Simulation summary

a-InGaZnO (In:Ga:Zn = 3:2:1), Ga atom (bonded to 4 O; 3.64 Å from the defect) at an O vacancy (charge +2; the missing O was bonded to 2 In, 1 Ga and 1 Zn; nearest metals Ga at 2.0 Å, In at 2.1 Å, Zn at 2.2 Å, In at 2.2 Å and In at 3.4 Å)
functional: DFT (r2SCAN)
remark: not checked against measurements; a learned potential made the glass; without the cell's charged background, about 0.2 eV higher per unit of positive charge; with the core hole its sign may differ
initial-state Ga 1s binding-energy shift (relative to its element's mean in the defect-free film): 0.30 eV
initial-state Ga 1s binding-energy shift (relative to the same atom without the defect): 0.24 eV

amorphous In-Ga-Zn oxide (In:Ga:Zn = 2:1:3), Ga atom (bonded to 4 O; 2.68 Å from the defect) at an O vacancy holding two H (charge +2; as one H on metal and a hydroxyl; the missing O was bonded to 1 Ga and 3 Zn; nearest metals Zn at 1.9 Å, Zn at 2.0 Å, Zn at 2.3 Å, Ga at 3.1 Å and Zn at 3.4 Å)
functional: DFT (r2SCAN)
remark: not checked against measurements; a learned potential made the glass; without the cell's charged background, about 0.2 eV higher per unit of positive charge; with the core hole its sign may differ
initial-state Ga 1s binding-energy shift (relative to its element's mean in the defect-free film): -0.21 eV
initial-state Ga 1s binding-energy shift (relative to the same atom without the defect): -0.01 eV

reaction AlH3(N(CH3)3)* → AlH2(N(CH3)3)* + H* on a molybdenum (110) surface precovered with 8.0 Cl nm⁻², 1.12 nm² cell
functional: rev-vdW-DF2
remark: this method missed its lab check on clean surfaces' barriers; the layer rearranges into a higher form than its reference, and a lower one may exist; it may split as it lands; the barrier may be too high, as the path starts above the reactants' lowest state; the saddle has no imaginary mode on a rigid slab
activation barrier from the adsorbed reactant: 0.45 eV

the aqueous cleavage of the Si-O bond of Si(OSiH3)2F-OSiH3 (a cluster model of SiO2) by NH2OH (by its O), 3 further explicit waters, etchant at 1 mol/L, associative path
functional: ωB97M-V/SMD//B3LYP-D4
remark: this method missed its lab check
gas-phase electronic part of the Gibbs energy barrier at 25 °C: -0.8 kJ/mol
continuum solvation part of the Gibbs energy barrier at 25 °C: 2.9 kJ/mol
zero-point part of the Gibbs energy barrier at 25 °C: 7.9 kJ/mol
thermal enthalpy part of the Gibbs energy barrier at 25 °C: -3.0 kJ/mol
entropic (-TΔS) part of the Gibbs energy barrier at 25 °C: 65.7 kJ/mol

C on O's site near the interface of amorphous SiO2 on amorphous InGaZnO4 (model 2), 3.4 Å into the amorphous InGaZnO4 from interface 2
functional: hybrid DFT (HSE06)
remark: one site in one model; a metastable level; the defect moves or rebonds away from this site; includes a wider rearrangement of the stack; an unsure charge correction; its depth differs with its charge; this method missed its lab check
transition level above valence band of amorphous InGaZnO4 (+5/+4): 1.07 eV

Al in Fm-3m, I migration by the interstitial mechanism, at rest I takes a site of Al and pushes that atom out, under 1 bar of I2, as if the solution stayed dilute and no compound formed
functional: RPBE + harmonic transition-state theory on rescaled r2SCAN geometries and vibrations
remark: not checked against measurements; the small cell strains the interstitial, raising its energy; the small cell strains the saddle, raising its energy; one saddle of the network is mostly a move of host atoms, with an assumed prefactor; a lower path may have been missed; reaching this path from the most stable site may cost more
log10 of the permeability in atoms/(m s) (100 °C): -73.1
log10 of the permeability in atoms/(m s) (400 °C): -32.8
log10 of the permeability in atoms/(m s) (800 °C): -14.1

rutile TiO2 in P42/mnm, Ga on Ti's site next to a vacancy of O, charge 0, spin 1/2, about C1 symmetry, nucleus: O with 3 Ti at 1.86 to 2.01 Å, 2.01 Å from the atom with the most spin
functional: r2SCAN on HSE06 geometries
remark: the defect's images may have set the spin's place; the sign means little, as η is near 1
quadrupole coupling eQVzz/h of ¹⁷O: -1.16 MHz

Al(C2H5)3 on Al-terminated γ-TiAl(110) with 17.5 F nm⁻² preadsorbed, 1.37 nm² cell
functional: rev-vdW-DF2
remark: this method missed its lab check on clean surfaces; the surface itself rearranges; an adsorbed state may be short-lived; it may split as it lands; the layer has a lower arrangement that the search missed; the search may have missed a lower arrangement of the layer; may include a further rebuilding of the surface; it binds differently on the clean surface
change in adsorption energy from the clean surface (positive if weaker): 0.12 eV

a regular C-C bond with added NH near the interface of SiO2 on the polar faces of 4H-SiC (model 4), 1.1 Å into the 4H-SiC from interface 1, the Si face, (0001), of 4H-SiC against SiO2
functional: hybrid DFT (HSE06)
remark: one site in one model; a lower structure may be missing; the defect moves or rebonds away from this site; its depth differs with its charge; this method missed its lab check
transition level above valence band of 4H-SiC (+1/0): 0.58 eV

amorphous In-Zn-O with In:Zn = 5:1, O atom (neighbours Zn at 1.94 Å (which has 4 O), In at 2.02 Å (6 O), In at 2.08 Å (6 O)), defect-free, quenched sample 3, 1 eV broadening, energy scale calibrated to ZnO's measured peak
functional: r2SCAN with a full core hole
remark: not checked against measurements; a learned potential made the glass
peak cross-section of the O K-edge absorption (1st of 3 peaks): 0.81 Mb
peak cross-section of the O K-edge absorption (2nd of 3 peaks): 0.73 Mb
peak cross-section of the O K-edge absorption (3rd of 3 peaks): 0.39 Mb

O vacancy near the interface of amorphous SiO2 on monolayer MoS2, 4.1 Å into the amorphous SiO2 from interface 1, at a site bonded to 2 Si
functional: HSE06+D3(BJ)
remark: one site in one model; one charge is only metastable; includes a wider rearrangement of the stack; this method missed its lab check; includes rebonding
mass-weighted displacement ΔQ between the charge states (+2/0): 20.4 amu^½ Å

C_O with added H near the a-HfO2/a-InGaZn4O7 interface, 0.2 Å into the amorphous HfO2 from interface 1
functional: hybrid DFT (HSE06)
remark: one site in one model; one charge is only metastable; the passivant doesn't stay bonded at the defect; includes a wider rearrangement of the stack; its depth differs with its charge; this method missed its lab check
transition level above valence band of amorphous InGaZn4O7 (+1/0): 4.02 eV

rock-salt lead sulfide, Hf substitutional on Pb
functional: r2SCAN+rVV10 with HSE06 band edges + a hydrogenic model with r2SCAN's band mass
remark: spin-orbit coupling matters here, and is left out; less sure for a partly filled d or f shell; this method missed its lab check
transition level above valence band (+2/+1): 0.80 eV
transition level below conduction band (+2/+1): 0.00 eV
transition level above valence band (+1/0): 0.80 eV
transition level below conduction band (+1/0): 0.00 eV

adsorbed Ti monomer on Ir(111) stretched biaxially by 1.5%
functional: DFT (PBEsol)
remark: the same calculation in r2SCAN+rVV10 missed its lab check on metal adatoms
adsorption energy from the free atom (negative if bound): -7.335 eV

amorphous Ga-Zn oxide (Ga:Zn = 1:1), O atom (bonded to 3 Ga at 1.85 to 1.89 Å), defect-free, quenched sample 6
functional: DFT (r2SCAN)
remark: such values missed their lab check; a learned potential made the glass
quadrupole coupling C_Q of ¹⁷O: 6.35 MHz
field-gradient asymmetry η: 0.28

molybdenum interstitial in amorphous As2Se3, charge +2, mean over cells' lowest sites
functional: DFT (r2SCAN)
remark: a learned potential made the glass; the guest binds to a flaw of the glass in some cells
Bader charge of Mo: 1.14 e
net spin moment: 0.0 μB

O-site C near the a-Al2O3/a-InGaZn4O7 interface, 6.6 Å into the amorphous InGaZn4O7 from interface 1
functional: TASK
remark: one site in one model; one charge is only metastable; the glass itself may hold the carrier; includes a wider rearrangement of the stack; an unsure charge correction; the same calculation in HSE06 missed its lab check
transition level above valence band of amorphous InGaZn4O7 (+4/+3): 2.46 eV

initially bare diamond(100), with symmetric dimers (2×1), after adsorbing 7.9 HF per nm², reaction HF(g) → HF(surface, split or whole), 1.01 nm² cell
functional: RPBE//r2SCAN+rVV10
remark: r2SCAN+rVV10 missed its lab check on metals; r2SCAN+rVV10's magnetism here may be an artefact
mean reaction energy (from zero up to this coverage): -2.66 eV
mean reaction energy (from 4.0 per nm² up to this coverage): -2.59 eV

OH-terminated m-ZrO2(-111) (4.5 bridging OH nm⁻²), surface Zr atom (bonded to 6 O and H; 1.3 Å below the adsorbate-free surface's top heavy atom) beside the adsorbed product of the step O-H* + SiH2Cl2 → O-SiH2Cl* + HCl, coverage 0.75 per nm²
functional: PBEsol ΔSCF on r2SCAN+rVV10 geometries
remark: its lab check passed, but had no case like this; its calibration, in a metal, may not carry over; the product may have lower forms; less sure for a transition metal in a compound
core-level Zr 3d5/2 binding energy (from the vacuum level of the adsorbate-free surface, calibrated to one measured line): 185.88 eV

polar orthorhombic (Pca21) Hf0.5Zr0.5O2 with Sc on 12.5% of the cation sites and compensating vacancies on 3.12% of the O sites, clamped to the polar phase's (111) plane at 0% biaxial strain, in its own lowest orientation, one quasi-random Hf14Zr14Sc4O62 cell
functional: DFT (r2SCAN)
remark: not checked against measurements
energy relative to the polar Pca21 film: 0.0 meV per formula unit

Mg substituting for Ti at the (131) twin boundary in C54 TiSi2, 2.74 solute atoms per nm², with a the shortest axis and c the longest
functional: DFT (r2SCAN)
shortest Mg-Si distance: 2.54 Å
shortest Mg-Ti distance: 3.06 Å
Bader charge of the Mg solute: 1.62 e
expansion normal to the boundary, relative to the clean one: 0.09 Å

1T-HfS2 in P-3m1, interstitial K
functional: r2SCAN+rVV10
Bader charge of the K atom (defect charge +1): 0.76 e

monoclinic hafnium oxide in P21/c, Sc substitutional on Hf next to an Y substitutional on Hf, charge -1, spin 1/2, about C1 symmetry, nucleus: Y with 7 O at 2.18 to 2.37 Å, part of the defect, 3.63 Å from the atom with the most spin
functional: hybrid DFT (HSE06)
remark: this charge is never the stable one; the isotropic part lacks core polarization
principal ⁸⁹Y hyperfine value (smallest in size): 0.46 MHz
principal ⁸⁹Y hyperfine value (middle in size): 0.51 MHz
principal ⁸⁹Y hyperfine value (largest in size): 0.66 MHz

Al(Me-amd)(C2H5)2 adsorbed on Al-terminated Ni2Al3(10-11), Me-amd: N,N'-dimethylacetamidinate
functional: detailed balance with unit sticking on r2SCAN+rVV10//rev-vdW-DF2
remark: the same calculation in rev-vdW-DF2 missed its lab check on binding energies
log10 of the desorption rate constant in s⁻¹ (200 °C): -3.4
log10 of the desorption rate constant in s⁻¹ (300 °C): 1.1
log10 of the desorption rate constant in s⁻¹ (400 °C): 4.2

Cl(ads) on CoSi2(111) (Si termination, I precoverage 6.3 nm⁻²), 1.12 nm² cell
functional: RPBE//rev-vdW-DF2
remark: the same calculation in rev-vdW-DF2 missed its lab check on clean surfaces; the layer has a lower arrangement that the search missed
adsorption energy (negative if bound): -2.36 eV
change in adsorption energy from the clean surface (positive if weaker): 0.39 eV

amorphous In-Zn-O with In:Zn = 2:1, O atom (of a hydroxyl; neighbours Zn at 2.12 Å (which has 4 O), In at 2.13 Å (5 O), In at 2.25 Å (6 O); H at 1.023 Å; 1.02 Å from the defect) at interstitial H (charge +1; as a hydroxyl; nearest metals In at 2.6 Å, In at 2.7 Å, In at 2.7 Å, Zn at 2.8 Å and In at 2.9 Å)
functional: LAK on r2SCAN geometries
remark: such values missed their lab check; a learned potential made the glass; includes a lasting rearrangement of the glass
quadrupole coupling C_Q of ¹⁷O: -3.28 MHz
field-gradient asymmetry η: 0.15

amorphous In-Ga oxide (In:Ga = 1:1), O atom (bonded to 2 In and 1 Ga; 3.99 Å from the defect) at interstitial H (charge +1; as a hydroxyl; nearest metals Ga at 2.4 Å, In at 2.6 Å, In at 2.6 Å, In at 2.7 Å and In at 2.9 Å)
functional: DFT (r2SCAN)
remark: not checked against measurements; a learned potential made the glass; without the cell's charged background, about 0.2 eV higher per unit of positive charge; with the core hole its sign may differ
initial-state O 1s binding-energy shift (relative to its element's mean in the defect-free film): -0.35 eV
initial-state O 1s binding-energy shift (relative to the same atom without the defect): 0.08 eV

alpha-alumina in R-3c, Y substitutional on Al next to the O self-interstitial, in its lowest form at each charge
functional: DFT (r2SCAN)
remark: the supercell may bias an open shell's anisotropy; not checked against measurements
lowest principal value of the elastic dipole (positive if it expands the crystal) (charge +1, Fermi level at the valence band top): 29.5 eV
middle principal value of the elastic dipole (positive if it expands the crystal) (charge +1, Fermi level at the valence band top): 32.8 eV
highest principal value of the elastic dipole (positive if it expands the crystal) (charge +1, Fermi level at the valence band top): 43.5 eV

bare Au(111), reaction CoCp(CO)2 → Co(C5H5)(CO)* + CO* (dissociative adsorption), 1.16 nm² cell
functional: RPBE//r2SCAN+rVV10
remark: not checked against measurements
adsorption energy before reaction (negative if bound): 0.83 eV
reaction energy (from the separated reactants to the product): 1.39 eV

TS1 for Ge–Si cleavage by HF in the SiGe cluster model Ge(OH)F2-SiH3 in aqueous solution, 3 further explicit waters, etchant at 1 mol/L, associative path; at this point: Ge-F forms and H transfer
functional: B3LYP-D4/C-PCM
Ge-Si distance (bond to the leaving group): 2.391 Å
magnitude of the imaginary frequency: 113 cm-1
Ge-F distance (forming bond): 2.441 Å
angle between the forming bond and the bond to the leaving group: 77 degrees

monoclinic HfO2(010) film contacted on both sides by W(110), W atom (bonded to 1 O at 2.17 Å and 10 W at 2.71 to 3.22 Å; bonded to the added O; 2.2 Å into the electrode from the electrode's outer plane) at interstitial O (2.5 Å into the electrode from the electrode's outer plane) in a stack
functional: PBEsol ΔSCF on r2SCAN geometries
remark: atoms' shifts narrowly missed their lab check; one small model of the interface
core-level W 4f7/2 binding energy (from the Fermi level, calibrated to one measured line): 31.42 eV
core-level W 4f binding-energy shift (relative to the mean line inside the electrode without the defect): 0.33 eV
initial-state part of the W 4f shift (relative to the mean line inside the electrode without the defect): 0.41 eV
final-state (screening) part of the W 4f shift (relative to the mean line inside the electrode without the defect): -0.08 eV

4H-silicon carbide, Mg substitutional on Si next to a P substitutional on C, 4H polytype, charge 0, spin 1/2, on the quasi-cubic site of C and the quasi-cubic site of Si, about Cs symmetry, nucleus: C with 3 Si at 1.85 to 1.88 Å and 1 Mg at 2.13 Å, with the most spin
functional: hybrid DFT (HSE06)
principal ¹³C hyperfine value (smallest in size): -1.43 MHz
principal ¹³C hyperfine value (middle in size): -1.71 MHz
principal ¹³C hyperfine value (largest in size): 155 MHz
core-polarization part of the isotropic ¹³C hyperfine coupling: -60.7 MHz